{"compound": "BaLaIr4", "space_group": "F-43m", "method": "DFT (PBE)", "theoretical VBM–CBM gap [eV]": 0.00}
{"compound": "FeGaO2Cl2", "space_group": "P21", "method": "r2SCAN+U+rVV10", "density ρ [g/cm3]": 3.18, "decomposition energy (negative if stable) [meV/atom]": 76}
{"compound": "beta-Zn2P2O7", "space_group": "C2/m", "method": "NEVPT2", "position of the ³T_2(³F) band of Ni²⁺ [eV]": 0.88, "³T1(F) crystal-field transition energy of divalent nickel [eV]": 1.53, "Ni²⁺ ³A_2 → ³T_1(P) transition energy [eV]": 3.17}
{"compound": "Pd/Pt/Au(111) surface (T = 150 °C)", "method": "Our DFT code (PBE)", "lowest ΔE for place exchange with the second layer [eV]": -0.07, "adsorption energy of CO [eV]": -2.11, "atop M–CO stretch frequency [cm⁻¹]": 482, "C–O stretching frequency of atop CO [cm⁻¹]": 2054}
{"compound": "BaRh2", "space_group": "Imma", "method": "DFT (r2SCAN)", "density ρ [g/cm3]": 8.52, "decomposition energy (negative if stable) [meV/atom]": 218, "E_coh per atom [eV/atom]": 4.24, "total density of states (TDOS) at EF [per eV per atom]": 1.01}
{"compound": "cubic perovskite cesium tin fluoride", "method": "hybrid DFT (HSE06)", "theoretical Eg (direct) [eV]": 2.32}
{"compound": "cesium tetrachloropalladate(II) (Cs2PdCl4)", "space_group": "I4/mmm", "system": "(101) facet", "method": "r2SCAN+rVV10", "surface energy per unit area [J m-2]": 0.15}
{"compound": "In6WO12", "space_group": "R-3", "system": "H_i defect", "method": "r2SCAN, against HSE06's band edges", "energy of the defect's acceptor level (E_VBM = 0) [eV]": 3.70}
{"compound": "Au2MnAl", "space_group": "Fm-3m", "method": "DFT (r2SCAN)", "E_form [eV/atom]": -0.37}
{"compound": "HfO2: monoclinic HfO2 with 1 O and 2 Ta added, and 2 Hf removed, in charge state +1, structure c6e270", "method": "Our DFT code (PBEsol)", "relative energy (starting structure = 0) [eV]": -1.79}
{"compound": "BaPdTl", "space_group": "C2/m", "system": "(211) facet", "method": "DFT (r2SCAN)", "surface energy per unit area [J m-2]": 0.52}
{"compound": "Cu: the Cu(100) surface with 2 Cu and 1 Si added, structure 27e850", "method": "Our DFT code (PBEsol)", "relative energy (starting structure = 0) [eV]": -0.56}
{"compound": "LiYCu2P2", "space_group": "P-3m1", "method": "DFT (r2SCAN)", "cell volume per atom [Å³ per atom]": 14.9}
{"compound": "Hg3In3As4Se2", "space_group": "P-4m2", "system": "(001) facet", "method": "DFT (PBE)", "surface energy per unit area [J m-2]": 0.14}
{"compound": "CaLa4H14", "space_group": "I4/m", "method": "DFT (r2SCAN)", "magnetization M [μB/atom]": 0.00}
{"compound": "iridium sandwich structure with Pt3Au on top and Pd(111) as the substrate", "method": "VASP (RPBE)", "lowest ΔE for place exchange with the second layer [eV]": 0.48, "oxygen reduction overpotential [V]": 0.639, "η_HER [V]": 0.13, "dissolution potential U_diss [V]": 1.38}